Simulation summary

At the PET-OMAD-S (machine-learned potential) level, FeB-type hafnium monosilicide shows an isotropic shear modulus μ (Hill approximation) of 84.93 GPa, a VRH Young's modulus of 212.9 GPa, a Poisson's ratio from the Hill-averaged bulk and shear moduli of 0.253, a speed of sound (longitudinal, polycrystalline) of 5.007 km/s, a polycrystalline transverse sound velocity of 2.878 km/s and a Θ_D (elastic) of 372.1 K.

At the PET-OMat-S (machine-learned potential) level, Y2Pt2Cu (space group Immm) shows an isotropic shear modulus μ (Hill approximation) of 30.76 GPa, a VRH Young's modulus of 84.34 GPa, a Poisson's ratio from the Hill-averaged bulk and shear moduli of 0.371, a speed of sound (longitudinal, polycrystalline) of 3.817 km/s, a polycrystalline transverse sound velocity of 1.728 km/s and a Θ_D (elastic) of 212.4 K.

According to SevenNet-l3i5 (machine-learned potential), PtPd₃Ba₄Te₄ (space group #5) has an isotropic shear modulus μ (Hill approximation) of 19.97 GPa, a VRH Young's modulus of 53.77 GPa, an ω_max(Γ) of the simulation cell of 131.9 1/cm, an energy of mixing ΔE_mix (reference states: BaPdTe and BaPtTe, both in space group I41md) of 5.606 meV per atom, a Poisson's ratio from the Hill-averaged bulk and shear moduli of 0.347 and a speed of sound (longitudinal, polycrystalline) of 3.440 km/s.

According to PET-OMat-S (machine-learned potential), ZnYAlCa (space group #99) has an isotropic shear modulus μ (Hill approximation) of 27.51 GPa, a VRH Young's modulus of 68.96 GPa, a stiffness matrix element C11 of 63.83 GPa, a stiffness matrix element C12 of 34.65 GPa, a stiffness matrix element C13 of 38.32 GPa and a stiffness matrix element C33 of 70.11 GPa.

According to rigid-ion Morse (force field), ordered Sr₀.₅Ca₁.₅GeO₄ (space group #6) has an isotropic shear modulus μ (Hill approximation) of 68.47 GPa, a VRH Young's modulus of 176.8 GPa, a Poisson's ratio from the Hill-averaged bulk and shear moduli of 0.291, a speed of sound (longitudinal, polycrystalline) of 7.107 km/s, a polycrystalline transverse sound velocity of 3.859 km/s and a Θ_D (elastic) of 553.6 K.

At the MACE-MPA-0 (machine-learned potential) level, CdAg₂GeSe₂Te₂ (space group #42) shows an isotropic shear modulus μ (Hill approximation) of 10.73 GPa, a VRH Young's modulus of 29.35 GPa, a Poisson's ratio from the Hill-averaged bulk and shear moduli of 0.368, a speed of sound (longitudinal, polycrystalline) of 3.038 km/s, a polycrystalline transverse sound velocity of 1.388 km/s and a Θ_D (elastic) of 149.3 K.

According to MACE-MPA-0 (machine-learned potential), Ga₂Ag₄ZrSc (space group #187) has an isotropic shear modulus μ (Hill approximation) of 34.16 GPa, a VRH Young's modulus of 91.88 GPa, a stiffness matrix element C11 of 151.4 GPa, a stiffness matrix element C12 of 102.2 GPa, a stiffness matrix element C13 of 50.36 GPa and a stiffness matrix element C33 of 180.1 GPa.

At the PET-OMat-S (machine-learned potential) level, AlCuPd₂ (space group #65) shows an isotropic shear modulus μ (Hill approximation) of 51.54 GPa, a VRH Young's modulus of 139.1 GPa, a Poisson's ratio from the Hill-averaged bulk and shear moduli of 0.350, a speed of sound (longitudinal, polycrystalline) of 4.977 km/s, a polycrystalline transverse sound velocity of 2.392 km/s and a Θ_D (elastic) of 332.4 K.

At the AM05 level, TlInBi2S4 (space group R-3m) (1 + 1 superlattice) shows an isotropic shear modulus μ (Hill approximation) of 24.45 GPa, a VRH Young's modulus of 62.34 GPa, a stiffness matrix element C11 of 85.36 GPa, a stiffness matrix element C12 of 25.75 GPa, a stiffness matrix element C13 of 34.49 GPa and a stiffness matrix element C33 of 58.85 GPa.

According to PBEsol, SnPb₅S₄Se₂ (space group #164) has an isotropic shear modulus μ (Hill approximation) of 31.34 GPa, a VRH Young's modulus of 79.56 GPa, a stiffness matrix element C11 of 97.36 GPa, a stiffness matrix element C12 of 29.53 GPa, a stiffness matrix element C13 of 45.67 GPa and a stiffness matrix element C33 of 81.12 GPa.

At the r²SCAN level, gallium(III) telluride (Ga₂Te₃) (space group #9) shows an isotropic shear modulus μ (Hill approximation) of 18.28 GPa, a VRH Young's modulus of 44.57 GPa, a Poisson's ratio from the Hill-averaged bulk and shear moduli of 0.219, a speed of sound (longitudinal, polycrystalline) of 3.073 km/s and a polycrystalline transverse sound velocity of 1.844 km/s.

At the PET-OMAD-S (machine-learned potential) level, disilicon dinitride oxide (Si₂N₂O) (space group #36) shows an isotropic shear modulus μ (Hill approximation) of 95.52 GPa, a VRH Young's modulus of 228.8 GPa, a Poisson's ratio from the Hill-averaged bulk and shear moduli of 0.198, a speed of sound (longitudinal, polycrystalline) of 9.562 km/s, a polycrystalline transverse sound velocity of 5.868 km/s and a Θ_D (elastic) of 842.4 K. In the lab, it shows a shear modulus of 92 GPa (ceramic, hot-pressed), a Young's modulus of 220 GPa (ceramic, hot-pressed) and a Poisson's ratio of 0.2 (ceramic, extrapolated to zero porosity, MgO additive, ultrasonic phase comparison).

At the r²SCAN level, YRa₂PO₆ (space group #225) shows an isotropic shear modulus μ (Hill approximation) of 90.18 GPa, a VRH Young's modulus of 227.4 GPa, a Poisson's ratio from the Hill-averaged bulk and shear moduli of 0.261, a speed of sound (longitudinal, polycrystalline) of 5.817 km/s and a polycrystalline transverse sound velocity of 3.309 km/s.

At the PET-OMat-S (machine-learned potential) level, Ge₃Si₁₁ (space group #119) shows an isotropic shear modulus μ (Hill approximation) of 57.59 GPa, a VRH Young's modulus of 139.6 GPa, a stiffness matrix element C11 of 166.4 GPa, a stiffness matrix element C12 of 25.31 GPa, a stiffness matrix element C13 of 51.62 GPa and a stiffness matrix element C33 of 138.2 GPa.

According to PBEsol, TaLaN₂O (space group #26) has an isotropic shear modulus μ (Hill approximation) of 100.2 GPa, a VRH Young's modulus of 254.6 GPa, a Poisson's ratio from the Hill-averaged bulk and shear moduli of 0.271, a speed of sound (longitudinal, polycrystalline) of 5.873 km/s and a polycrystalline transverse sound velocity of 3.293 km/s.

At the PBEsol level, Mg3Cd3Zn2O8 (space group P4mm) shows an isotropic shear modulus μ (Hill approximation) of 64.10 GPa, a VRH Young's modulus of 168.7 GPa, a stiffness matrix element C11 of 252.2 GPa, a stiffness matrix element C12 of 97.46 GPa, a stiffness matrix element C13 of 112.8 GPa and a stiffness matrix element C33 of 221.9 GPa.

According to PBEsol+D3, Cd₃BeTeS₃ (space group #160) has an isotropic shear modulus μ (Hill approximation) of 21.31 GPa, a VRH Young's modulus of 57.71 GPa, a stiffness matrix element C11 of 94.62 GPa, a stiffness matrix element C12 of 46.77 GPa and a stiffness matrix element C13 of 50.04 GPa.

At the MACE-MPA-0 (machine-learned potential) level, Ba4PC (space group P2/m) shows an isotropic shear modulus μ (Hill approximation) of 5.62 GPa, a VRH Young's modulus of 14.72 GPa, a Poisson's ratio from the Hill-averaged bulk and shear moduli of 0.310, a speed of sound (longitudinal, polycrystalline) of 2.376 km/s, a polycrystalline transverse sound velocity of 1.246 km/s and a Θ_D (elastic) of 116.4 K.

According to PET-OMat-S (machine-learned potential), L21 InPd₂Ti has an isotropic shear modulus μ (Hill approximation) of 19.51 GPa, a VRH Young's modulus of 55.89 GPa, a stiffness matrix element C11 of 139.6 GPa, a stiffness matrix element C12 of 136.9 GPa, a stiffness matrix element C44 of 58.86 GPa and a Poisson's ratio from the Hill-averaged bulk and shear moduli of 0.432.

According to SevenNet-0+D3(BJ) (machine-learned potential), HfYSbO₆ (space group #149) has an isotropic shear modulus μ (Hill approximation) of 64.69 GPa, a VRH Young's modulus of 168.8 GPa, a stiffness matrix element C11 of 272.0 GPa, a stiffness matrix element C12 of 135.4 GPa, a stiffness matrix element C13 of 99.89 GPa and a stiffness matrix element C33 of 155.4 GPa.

At the PET-MAD-S 1.6 (machine-learned potential) level, In2Ga3AlP6 (space group P-4m2) shows an isotropic shear modulus μ (Hill approximation) of 42.37 GPa, a VRH Young's modulus of 106.8 GPa, a stiffness matrix element C11 of 138.7 GPa, a stiffness matrix element C12 of 27.45 GPa, a stiffness matrix element C13 of 55.69 GPa and a stiffness matrix element C33 of 114.5 GPa.

At the MACE-MPA-0 (machine-learned potential) level, Mo₂W₂Ta (space group #139) shows an isotropic shear modulus μ (Hill approximation) of 121.7 GPa, a VRH Young's modulus of 325.2 GPa, a stiffness matrix element C11 of 543.6 GPa, a stiffness matrix element C12 of 224.9 GPa, a stiffness matrix element C13 of 222.2 GPa and a stiffness matrix element C33 of 545.2 GPa.

According to PET-OMAD-S (machine-learned potential), MgCaS₂ (space group #123) has an isotropic shear modulus μ (Hill approximation) of 44.17 GPa, a VRH Young's modulus of 108.5 GPa, a stiffness matrix element C11 of 123.7 GPa, a stiffness matrix element C12 of 47.05 GPa, a stiffness matrix element C13 of 29.16 GPa and a stiffness matrix element C33 of 141.9 GPa.

At the PET-MAD-S 1.6+D3(BJ) (machine-learned potential) level, ZnCsAs (space group #12) shows an isotropic shear modulus μ (Hill approximation) of 12.84 GPa, a VRH Young's modulus of 32.47 GPa, a Poisson's ratio from the Hill-averaged bulk and shear moduli of 0.264, a speed of sound (longitudinal, polycrystalline) of 2.893 km/s, a polycrystalline transverse sound velocity of 1.638 km/s and a Θ_D (elastic) of 171.5 K.

According to MACE-MPA-0 (machine-learned potential), MgLuNO (space group P4/mmm) has an isotropic shear modulus μ (Hill approximation) of 140.6 GPa, a VRH Young's modulus of 335.3 GPa, a stiffness matrix element C11 of 352.6 GPa, a stiffness matrix element C12 of 49.42 GPa, a stiffness matrix element C13 of 111.2 GPa and a stiffness matrix element C33 of 404.0 GPa.

At the PET-OMat-S+D3(BJ) (machine-learned potential) level, SnPb₂Cd₂S₅ (space group #160) shows an isotropic shear modulus μ (Hill approximation) of 27.48 GPa, a VRH Young's modulus of 71.93 GPa, a stiffness matrix element C11 of 93.39 GPa, a stiffness matrix element C12 of 44.60 GPa, a stiffness matrix element C13 of 47.46 GPa and a stiffness matrix element C33 of 99.67 GPa.

At the PBEsol level, CuMoFr₂I₆ (space group #225) (remark: not the ground state) shows an isotropic shear modulus μ (Hill approximation) of 8.26 GPa, a VRH Young's modulus of 22.58 GPa, a stiffness matrix element C11 of 32.97 GPa, a stiffness matrix element C12 of 26.11 GPa, a stiffness matrix element C44 of 14.67 GPa and a largest local spin magnetic moment μ_spin of 2.393 Bohr magnetons.

At the SevenNet-0+D3(BJ) (machine-learned potential) level, SiSbH (space group #156) shows an isotropic shear modulus μ (Hill approximation) of 9.35 GPa, a VRH Young's modulus of 25.07 GPa, a stiffness matrix element C11 of 55.50 GPa, a stiffness matrix element C12 of 27.22 GPa, a stiffness matrix element C13 of 17.90 GPa and a stiffness matrix element C33 of 25.22 GPa.

According to MACE-MPA-0 (machine-learned potential), GaBaLiSb₂ (space group #119) has an isotropic shear modulus μ (Hill approximation) of 12.95 GPa, a VRH Young's modulus of 33.96 GPa, a stiffness matrix element C11 of 53.00 GPa, a stiffness matrix element C12 of 15.30 GPa, a stiffness matrix element C13 of 22.68 GPa and a stiffness matrix element C33 of 42.93 GPa.

According to PET-OMAD-S (machine-learned potential), ScTi5 (space group P-62m) has an isotropic shear modulus μ (Hill approximation) of 40.52 GPa, a VRH Young's modulus of 105.7 GPa, a stiffness matrix element C11 of 138.6 GPa, a stiffness matrix element C12 of 63.24 GPa, a stiffness matrix element C13 of 57.92 GPa and a stiffness matrix element C33 of 177.6 GPa.

According to PBEsol, AuBa₂As (space group #160) has an isotropic shear modulus μ (Hill approximation) of 12.98 GPa, a VRH Young's modulus of 33.66 GPa, an energy relative to the Fm3̄m phase of 107.6 meV per atom, a Poisson's ratio from the Hill-averaged bulk and shear moduli of 0.297 and a speed of sound (longitudinal, polycrystalline) of 2.681 km/s.

At the SevenNet-0 (machine-learned potential) level, Cu2Al2Se3S (space group C2) shows an isotropic shear modulus μ (Hill approximation) of 24.75 GPa, a VRH Young's modulus of 66.02 GPa, an ω_max(Γ) of the simulation cell of 377.1 1/cm, an energy of mixing ΔE_mix (reference states: CuAlSe₂ and CuAlS₂, both in space group I4̄2d) of 4.792 meV per atom, a Poisson's ratio from the Hill-averaged bulk and shear moduli of 0.334 and a speed of sound (longitudinal, polycrystalline) of 4.752 km/s.